Relaxed structures from a DFT study of interstitial Ag at the perfect screw dislocation in Si (Fd-3m)

They can include metastable forms and reference structures, such as a clean host or a free molecule. Learned potentials proposed many of the starting structures, and made any amorphous part.

The defect in the dipole's cell (AgSi576, net moment 1 μB), relaxed in r2SCAN:
577
Lattice="20.3435 -18.8596 1.9249 19.8426 18.8596 -1.9245 0 0 15.3992" pbc="T T T"
Si 28.89 9.813 -0.957
Si 13.284 8.966 -0.693
Si 26.658 9.068 -0.738
Si 13.278 6.61 -0.627
Si 15.504 9.772 -0.553
Si 24.412 13.011 -0.576
Si 17.762 5.876 -0.462
Si 24.438 5.925 -0.533
Si 19.979 6.684 -0.452
Si 19.973 9.04 -0.494
Si 22.194 9.846 -0.537
Si 15.506 12.129 -0.521
Si 22.189 12.205 -0.485
Si 17.724 12.933 -0.445
Si 17.789 3.522 -0.322
Si 17.704 15.288 -0.313
Si 19.914 16.106 -0.291
Si 13.568 -0.454 0.048
Si 15.732 0.362 -0.03
Si 39.06 0.387 0.007
Si 19.849 18.457 -0.045
Si 26.685 -0.381 0.058
Si 5.596 0.442 0.082
Si 24.645 -3.509 0.4
Si 13.503 -2.813 0.36
Si 5.484 2.787 0.359
Si 34.533 3.483 0.397
Si 28.783 0.527 0.542
Si 32.312 2.68 0.538
Si 11.318 -3.702 0.644
Si 26.867 -2.708 0.552
Si 7.717 3.508 0.609
Si 11.305 -6.022 0.719
Si 7.71 5.883 0.703
Si 29.147 -6.668 0.84
Si 30.011 6.668 0.847
Si 30.018 9.028 0.922
Si 9.054 -6.687 1.044
Si 9.925 6.651 1.05
Si 9.926 9.015 0.97
Si 31.368 -5.917 1.189
Si 27.729 3.67 1.247
Si 27.761 5.995 1.164
Si 12.164 9.753 1.192
Si 25.544 9.852 1.232
Si 31.366 -3.547 1.28
Si 12.203 2.677 1.35
Si 14.41 5.842 1.343
Si 25.544 12.216 1.297
Si 6.763 -2.663 1.378
Si 16.631 6.644 1.438
Si 23.32 6.709 1.401
Si 16.627 9 1.388
Si 23.317 9.066 1.37
Si 18.847 9.806 1.43
Si 14.386 12.909 1.395
Si 4.544 -3.485 1.499
Si 33.593 -2.803 1.532
Si 25.547 2.788 1.536
Si 14.424 3.484 1.491
Si 21.101 5.905 1.479
Si 18.841 12.161 1.474
Si 21.057 12.969 1.463
Si 10.285 -0.55 1.604
Si 18.911 2.735 1.636
Si 21.121 3.549 1.612
Si 21.03 15.323 1.604
Si 33.532 -0.459 1.857
Si 23.323 -0.386 1.927
Si 2.196 0.417 1.907
Si 12.404 0.353 1.883
Si 18.983 0.385 1.9
Si 25.484 0.433 1.867
Si 35.739 0.363 1.928
Si 16.778 -0.433 1.952
Si 6.676 -0.339 2.028
Si 19.156 -16.121 2.182
Si 21.367 -15.305 2.203
Si 21.275 -3.542 2.21
Si 16.83 -2.785 2.185
Si 21.347 -12.95 2.333
Si 19.087 -6.7 2.338
Si 21.305 -5.896 2.349
Si 14.618 -3.59 2.29
Si 23.486 -2.727 2.258
Si 35.663 2.707 2.27
Si 4.359 3.575 2.285
Si 16.885 -12.216 2.375
Si 23.566 -12.148 2.408
Si 16.876 -9.859 2.425
Si 23.565 -9.79 2.44
Si 19.097 -9.056 2.381
Si 14.63 -5.945 2.42
Si 14.662 -13.016 2.469
Si 25.79 -6.629 2.515
Si 10.154 -2.773 2.512
Si 12.411 -9.092 2.623
Si 25.785 -8.984 2.578
Si 12.415 -6.743 2.631
Si 28.04 -3.494 2.588
Si 31.153 3.5 2.572
Si 28.027 -5.863 2.705
Si 8.812 2.867 2.655
Si 31.15 5.861 2.703
Si 8.71 0.561 2.932
Si 28.891 9.831 2.899
Si 7.934 -5.866 3.034
Si 28.747 0.599 2.995
Si 11.059 5.847 3.042
Si 32.516 -6.757 3.11
Si 28.898 2.91 3.107
Si 26.652 6.727 3.142
Si 26.659 9.082 3.136
Si 7.946 -3.497 3.154
Si 30.252 -2.772 3.213
Si 11.06 3.481 3.183
Si 13.286 6.626 3.229
Si 13.283 8.985 3.162
Si 24.432 5.937 3.325
Si 15.507 9.776 3.298
Si 22.191 9.84 3.31
Si 15.504 12.132 3.329
Si 24.409 13 3.262
Si 34.718 -3.595 3.45
Si 17.755 5.868 3.386
Si 19.975 6.677 3.395
Si 19.971 9.033 3.353
Si 22.188 12.197 3.361
Si 17.722 12.937 3.407
Si 3.396 -2.717 3.482
Si 15.562 2.698 3.474
Si 17.778 3.512 3.525
Si 24.437 3.583 3.455
Si 17.699 15.292 3.54
Si 36.93 -2.787 3.554
Si 22.23 2.77 3.561
Si 19.909 16.107 3.564
Si 3.242 -0.378 3.821
Si 36.896 -0.434 3.799
Si 26.717 -0.342 3.769
Si 15.606 0.356 3.829
Si 22.266 0.42 3.829
Si 39.096 0.386 3.843
Si 19.843 18.457 3.835
Si 13.381 -0.46 3.931
Si 20.084 -0.404 3.857
Si 5.407 0.437 3.899
Si 32.506 0.366 3.868
Si 22.493 -16.093 4.101
Si 18.035 -15.342 4.142
Si 17.947 -3.571 4.126
Si 20.157 -2.756 4.104
Si 24.631 -3.492 4.245
Si 13.49 -2.804 4.209
Si 30.397 -0.561 4.154
Si 5.471 2.795 4.211
Si 18.009 -12.986 4.279
Si 24.687 -12.931 4.336
Si 20.228 -12.179 4.269
Si 20.22 -9.822 4.309
Si 15.753 -6.726 4.333
Si 22.435 -6.66 4.299
Si 17.971 -5.925 4.257
Si 34.524 3.492 4.254
Si 13.54 -12.237 4.438
Si 15.757 -9.082 4.366
Si 22.442 -9.018 4.351
Si 24.658 -5.854 4.396
Si 26.85 -2.672 4.368
Si 32.303 2.689 4.396
Si 26.91 -12.152 4.506
Si 13.538 -9.885 4.503
Si 26.911 -9.797 4.519
Si 11.258 -3.525 4.459
Si 7.656 3.683 4.495
Si 11.265 -5.9 4.555
Si 7.669 6.002 4.569
Si 29.149 -6.689 4.691
Si 30.014 6.665 4.692
Si 29.14 -9.048 4.765
Si 9.93 9.02 4.82
Si 30.018 9.025 4.767
Si 9.05 -6.666 4.902
Si 9.922 6.663 4.895
Si 31.402 -6.026 5.014
Si 27.785 5.933 5.031
Si 31.414 -3.705 5.081
Si 27.777 3.576 5.114
Si 12.163 9.761 5.061
Si 25.529 9.877 5.084
Si 6.773 -2.695 5.199
Si 12.214 2.648 5.229
Si 14.409 5.83 5.195
Si 16.628 8.997 5.237
Si 23.311 9.072 5.222
Si 25.53 12.229 5.153
Si 14.386 12.907 5.249
Si 4.552 -3.503 5.337
Si 14.433 3.468 5.348
Si 21.093 5.91 5.331
Si 16.632 6.639 5.29
Si 23.309 6.716 5.254
Si 18.85 9.804 5.28
Si 18.846 12.161 5.321
Si 21.065 12.971 5.312
Si 33.599 -2.814 5.377
Si 25.563 2.798 5.379
Si 8.69 0.531 5.453
Si 18.902 2.737 5.485
Si 21.11 3.555 5.464
Si 21.042 15.328 5.451
Si 33.665 -0.456 5.7
Si 6.571 -0.371 5.734
Si 18.964 0.386 5.734
Si 25.613 0.451 5.675
Si 16.776 -0.434 5.76
Si 23.411 -0.374 5.764
Si 2.203 0.415 5.809
Si 35.831 0.36 5.772
Si 12.302 0.323 5.878
Si 19.167 -16.124 6.028
Si 21.378 -15.314 6.05
Si 16.824 -2.784 6.027
Si 14.614 -3.593 6.136
Si 21.28 -3.533 6.062
Si 23.492 -2.716 6.111
Si 35.677 2.7 6.109
Si 4.357 3.573 6.142
Si 21.354 -12.958 6.182
Si 16.884 -12.21 6.227
Si 19.098 -9.051 6.234
Si 19.09 -6.695 6.192
Si 21.309 -5.889 6.201
Si 14.662 -13.011 6.326
Si 23.572 -12.155 6.259
Si 16.877 -9.854 6.277
Si 23.564 -9.8 6.289
Si 14.631 -5.947 6.262
Si 12.407 -9.084 6.446
Si 25.791 -9.02 6.421
Si 12.408 -6.728 6.433
Si 25.783 -6.658 6.356
Si 28.002 -3.512 6.4
Si 8.821 2.754 6.362
Si 31.126 3.49 6.428
Si 28.008 -5.877 6.543
Si 10.164 -2.882 6.506
Si 30.378 -0.593 6.642
Si 31.136 5.858 6.553
Si 28.889 9.822 6.746
Si 10.267 -0.577 6.782
Si 7.918 -5.861 6.894
Si 30.25 -2.899 6.92
Si 11.042 5.845 6.886
Si 32.514 -6.749 6.99
Si 7.916 -3.496 7.034
Si 28.898 2.804 7.021
Si 11.029 3.477 7.006
Si 26.64 6.748 6.96
Si 13.285 8.965 7.011
Si 26.652 9.091 6.969
Si 13.279 6.609 7.075
Si 15.505 9.77 7.147
Si 24.413 13.009 7.126
Si 17.763 5.876 7.24
Si 24.43 5.94 7.169
Si 19.973 9.04 7.207
Si 22.195 9.846 7.165
Si 15.506 12.127 7.179
Si 22.19 12.204 7.216
Si 34.714 -3.598 7.299
Si 3.416 -2.72 7.325
Si 15.58 2.705 7.335
Si 24.439 3.587 7.296
Si 19.98 6.684 7.251
Si 17.724 12.931 7.255
Si 36.924 -2.788 7.41
Si 22.231 2.771 7.404
Si 17.79 3.523 7.382
Si 17.703 15.286 7.386
Si 19.913 16.104 7.409
Si 32.397 0.318 7.574
Si 22.273 0.419 7.649
Si 3.374 -0.377 7.683
Si 20.072 -0.402 7.694
Si 26.62 -0.382 7.682
Si 36.882 -0.439 7.68
Si 15.735 0.364 7.675
Si 39.068 0.386 7.709
Si 19.849 18.456 7.659
Si 13.57 -0.452 7.751
Si 5.598 0.442 7.783
Si 28.726 0.568 7.799
Si 22.489 -16.092 7.964
Si 18.043 -15.339 7.986
Si 17.941 -3.564 7.974
Si 20.153 -2.753 7.952
Si 18.013 -12.985 8.125
Si 20.231 -12.18 8.114
Si 22.434 -6.665 8.148
Si 17.965 -5.92 8.107
Si 24.632 -3.51 8.09
Si 13.505 -2.811 8.061
Si 5.485 2.786 8.06
Si 34.523 3.47 8.088
Si 24.688 -12.931 8.196
Si 20.222 -9.824 8.156
Si 15.752 -9.08 8.217
Si 22.442 -9.021 8.198
Si 15.746 -6.723 8.185
Si 24.656 -5.868 8.239
Si 26.849 -2.703 8.224
Si 32.304 2.646 8.207
Si 13.526 -12.226 8.288
Si 13.524 -9.862 8.35
Si 11.319 -3.7 8.345
Si 7.717 3.508 8.309
Si 26.904 -12.133 8.405
Si 26.907 -9.783 8.395
Si 11.307 -6.018 8.42
Si 7.71 5.883 8.403
Si 29.144 -6.682 8.533
Si 30.016 6.675 8.545
Si 29.143 -9.043 8.616
Si 30.022 9.034 8.621
Si 9.054 -6.681 8.745
Si 9.926 9.015 8.67
Si 9.925 6.651 8.75
Si 31.371 -5.943 8.865
Si 31.374 -3.584 8.928
Si 27.748 3.701 8.918
Si 27.762 6.018 8.861
Si 12.161 9.76 8.894
Si 25.544 9.855 8.944
Si 14.409 5.844 9.046
Si 25.545 12.218 9.004
Si 6.764 -2.664 9.079
Si 12.203 2.678 9.051
Si 16.631 6.645 9.14
Si 23.32 6.713 9.108
Si 16.626 9.002 9.089
Si 23.317 9.069 9.075
Si 18.847 9.806 9.132
Si 14.383 12.908 9.092
Si 4.545 -3.487 9.201
Si 33.587 -2.813 9.224
Si 25.566 2.815 9.22
Si 14.424 3.486 9.194
Si 21.102 5.906 9.184
Si 18.84 12.161 9.175
Si 21.057 12.968 9.164
Si 10.285 -0.549 9.304
Si 18.915 2.736 9.341
Si 21.125 3.55 9.319
Si 21.029 15.322 9.305
Si 33.499 -0.466 9.507
Si 25.506 0.462 9.537
Si 23.344 -0.377 9.623
Si 2.197 0.416 9.609
Si 12.404 0.354 9.585
Si 18.987 0.387 9.614
Si 35.716 0.356 9.606
Si 16.781 -0.431 9.66
Si 6.676 -0.339 9.729
Si 19.157 -16.123 9.882
Si 21.368 -15.306 9.904
Si 21.28 -3.538 9.909
Si 16.832 -2.784 9.888
Si 21.346 -12.952 10.034
Si 19.089 -6.7 10.038
Si 21.308 -5.893 10.049
Si 14.62 -3.588 9.992
Si 23.491 -2.72 9.955
Si 35.652 2.7 9.964
Si 4.36 3.576 9.986
Si 16.881 -12.22 10.073
Si 23.564 -12.15 10.108
Si 16.875 -9.862 10.124
Si 23.563 -9.793 10.14
Si 19.097 -9.056 10.081
Si 14.632 -5.943 10.121
Si 14.657 -13.025 10.163
Si 25.784 -6.637 10.209
Si 10.154 -2.772 10.213
Si 31.164 3.485 10.244
Si 12.414 -9.088 10.323
Si 25.782 -8.99 10.276
Si 12.417 -6.74 10.331
Si 28.013 -3.515 10.257
Si 28.807 0.563 10.254
Si 28.019 -5.878 10.395
Si 8.812 2.868 10.356
Si 31.154 5.848 10.393
Si 8.71 0.562 10.633
Si 28.894 9.828 10.601
Si 7.935 -5.865 10.737
Si 28.921 2.852 10.733
Si 11.058 5.849 10.743
Si 32.51 -6.748 10.81
Si 30.241 -2.857 10.844
Si 26.665 9.071 10.845
Si 7.946 -3.496 10.856
Si 11.059 3.483 10.884
Si 13.283 6.633 10.93
Si 26.664 6.71 10.854
Si 13.279 8.995 10.865
Si 24.439 5.934 11.028
Si 15.505 9.78 10.998
Si 22.191 9.84 11.014
Si 15.5 12.136 11.03
Si 24.408 13.001 10.966
Si 34.715 -3.596 11.144
Si 17.755 5.869 11.087
Si 19.974 6.678 11.097
Si 19.97 9.034 11.055
Si 22.187 12.197 11.063
Si 17.719 12.94 11.107
Si 3.395 -2.718 11.183
Si 15.563 2.698 11.175
Si 17.778 3.513 11.226
Si 24.458 3.581 11.154
Si 17.695 15.295 11.239
Si 36.926 -2.787 11.25
Si 22.248 2.768 11.263
Si 19.906 16.108 11.263
Si 30.423 -0.605 11.414
Si 26.817 -0.345 11.388
Si 3.242 -0.378 11.523
Si 36.871 -0.434 11.49
Si 15.604 0.356 11.532
Si 22.304 0.419 11.539
Si 32.514 0.358 11.549
Si 39.078 0.384 11.54
Si 19.833 18.458 11.531
Si 13.379 -0.46 11.632
Si 20.11 -0.402 11.564
Si 5.406 0.438 11.6
Si 22.493 -16.094 11.802
Si 18.027 -15.346 11.839
Si 17.953 -3.569 11.827
Si 20.165 -2.754 11.806
Si 24.644 -3.488 11.938
Si 13.49 -2.804 11.91
Si 5.471 2.796 11.911
Si 18.005 -12.989 11.977
Si 24.687 -12.93 12.036
Si 20.226 -12.18 11.968
Si 20.22 -9.822 12.008
Si 15.755 -6.727 12.033
Si 22.44 -6.657 11.998
Si 17.974 -5.924 11.957
Si 34.514 3.482 11.952
Si 13.54 -12.241 12.134
Si 15.757 -9.083 12.065
Si 22.444 -9.017 12.05
Si 24.665 -5.852 12.093
Si 26.869 -2.669 12.055
Si 32.287 2.679 12.091
Si 26.91 -12.15 12.207
Si 13.539 -9.888 12.201
Si 26.912 -9.794 12.218
Si 11.258 -3.526 12.159
Si 7.656 3.685 12.195
Si 11.265 -5.901 12.256
Si 7.67 6.005 12.269
Si 29.148 -6.682 12.389
Si 30.026 6.648 12.389
Si 29.141 -9.042 12.465
Si 9.929 9.027 12.521
Si 30.02 9.013 12.465
Si 9.05 -6.668 12.603
Si 9.922 6.668 12.595
Si 31.396 -6.004 12.716
Si 27.815 5.874 12.728
Si 31.411 -3.674 12.774
Si 27.825 3.482 12.814
Si 12.158 9.779 12.764
Si 25.532 9.871 12.787
Si 6.772 -2.695 12.899
Si 12.212 2.648 12.928
Si 14.408 5.831 12.893
Si 16.627 9 12.937
Si 23.312 9.068 12.923
Si 25.531 12.225 12.854
Si 4.551 -3.502 13.039
Si 14.431 3.469 13.046
Si 21.096 5.907 13.031
Si 16.63 6.641 12.989
Si 23.313 6.711 12.955
Si 18.848 9.806 12.979
Si 18.844 12.164 13.02
Si 14.384 12.913 12.952
Si 21.063 12.973 13.011
Si 33.601 -2.816 13.076
Ag 28.924 0.461 13.095
Si 25.585 2.784 13.079
Si 21.04 15.329 13.149
Si 8.69 0.532 13.153
Si 18.906 2.736 13.183
Si 21.117 3.552 13.162
Si 33.635 -0.464 13.406
Si 6.571 -0.371 13.434
Si 18.97 0.384 13.431
Si 25.725 0.441 13.374
Si 16.78 -0.436 13.458
Si 23.483 -0.381 13.464
Si 2.197 0.416 13.506
Si 35.808 0.358 13.469
Si 12.299 0.323 13.577
Si 19.161 -16.125 13.727
Si 21.374 -15.314 13.748
Si 16.825 -2.786 13.726
Si 14.614 -3.595 13.835
Si 21.293 -3.531 13.762
Si 23.513 -2.722 13.813
Si 35.669 2.699 13.81
Si 4.356 3.575 13.841
Si 21.353 -12.958 13.881
Si 16.88 -12.215 13.927
Si 19.098 -9.052 13.934
Si 19.093 -6.695 13.892
Si 21.314 -5.888 13.901
Si 14.658 -13.018 14.025
Si 23.572 -12.154 13.958
Si 16.876 -9.857 13.976
Si 23.566 -9.797 13.989
Si 14.631 -5.95 13.961
Si 12.407 -9.091 14.145
Si 25.794 -9.014 14.121
Si 12.407 -6.733 14.133
Si 25.789 -6.651 14.057
Si 28.005 -3.493 14.106
Si 8.82 2.755 14.061
Si 31.128 3.472 14.14
Si 28.014 -5.864 14.244
Si 10.163 -2.883 14.205
Si 31.136 5.844 14.26
Si 10.265 -0.578 14.482
Si 7.917 -5.862 14.594
Si 30.258 -2.899 14.637
Si 11.041 5.845 14.585
Si 32.504 -6.724 14.699
Si 7.915 -3.497 14.733
Si 11.028 3.478 14.705
Si 26.654 6.715 14.65
Si 30.424 -0.598 14.774
Si 28.935 2.71 14.797
Si 34.713 -3.594 15.003
Si 3.414 -2.718 15.024
Si 15.579 2.704 15.031
Si 24.448 3.569 14.996
Si 36.922 -2.784 15.111
Si 22.236 2.765 15.101
Si 22.296 0.413 15.335
Si 32.469 0.36 15.337
Si 3.372 -0.375 15.38
Si 20.086 -0.405 15.383
Si 36.871 -0.435 15.379
Si 20.156 -2.755 15.649
Si 22.487 -16.091 15.662
Si 18.037 -15.341 15.685
Si 17.943 -3.565 15.672
Si 18.011 -12.986 15.825
Si 20.23 -12.18 15.813
Si 22.437 -6.665 15.849
Si 17.965 -5.922 15.806
Si 24.689 -12.929 15.895
Si 20.222 -9.825 15.856
Si 15.75 -9.083 15.916
Si 22.443 -9.021 15.898
Si 15.745 -6.726 15.883
Si 24.66 -5.867 15.942
Si 13.526 -12.234 15.989
Si 13.522 -9.868 16.05
Si 26.905 -12.129 16.105
Si 26.909 -9.778 16.096
Si 29.145 -9.033 16.317
